Simulation summary

Task: estimate the r²SCAN result for monoclinic LiPoO$_2$Br (P2$_1$/m).
Answer: mean electron effective mass 1.10 m_e